Calculations on NH3 adsorbed on bare Cu(110) (coverage 0.93 per nm², intact) with vdW-DF2 yield a shortest N(adsorbate)-Cu(surface) bond length of 2.14 Å.